compound	system	method	result
intermediate in the aqueous cleavage of the Zr-N bond of Zr(OH)3-NHZr(OH)3 (a cluster model of the oxidised surface of a nitride of Zr) by HF with H3O⁺	3 further explicit waters, etchant at 1 mol/L, its parts already together, a path on which the metal first binds the new group; at this point: with the bond whole and a new group other than water on the metal	ωB97M-V/SMD//B3LYP-D4	Wiberg bond order (WBO) of the zirconium–nitrogen bond to the leaving group 0.41; IAO-derived charge of the zirconium center 1.78 e; partial charge on the leaving nitrogen from intrinsic atomic orbital analysis -0.97 e; Zr-F Wiberg bond order (new bond) 0.68
transition state in the aqueous cleavage of the Zr-N bond of Zr(OH)3-NH2 (a cluster model of the oxidised surface of a nitride of Zr) by acid hydrolysis with H3O⁺	3 further explicit waters, etchant at 1 mol/L, hydrolysis; at this point: Zr-N breaks	ωB97M-V/SMD//B3LYP-D4	Wiberg bond order (WBO) of the zirconium–nitrogen bond to the leaving group 0.08; IAO-derived charge of the zirconium center 1.77 e; partial charge on the leaving nitrogen from intrinsic atomic orbital analysis -0.84 e
intermediate in the aqueous cleavage of the Zr-N bond of Zr(OH)3-NHZr(OH)3 (a cluster model of the oxidised surface of a nitride of Zr) by HCl	3 further explicit waters, etchant at 1 mol/L, its parts already together, a path on which the metal first binds the new group; at this point: with the bond whole and a new group other than water on the metal	ωB97M-V/SMD//B3LYP-D4	Wiberg bond order (WBO) of the zirconium–nitrogen bond to the leaving group 0.48; IAO-derived charge of the zirconium center 1.62 e; partial charge on the leaving nitrogen from intrinsic atomic orbital analysis -0.98 e; Zr-Cl Wiberg bond order (new bond) 0.60
intermediate in the aqueous cleavage of the Zr-N bond of ZrF3-NHZr(OH)3 (a cluster model of the oxidised surface of a nitride of Zr) by HF	3 further explicit waters, etchant at 1 mol/L, a path on which the metal first binds the new group; at this point: with the bond whole and a new group other than water on the metal	ωB97M-V/SMD//B3LYP-D4	Wiberg bond order (WBO) of the zirconium–nitrogen bond to the leaving group 0.44; IAO-derived charge of the zirconium center 1.89 e; partial charge on the leaving nitrogen from intrinsic atomic orbital analysis -0.99 e; Zr-O Wiberg bond order (new bond) 0.35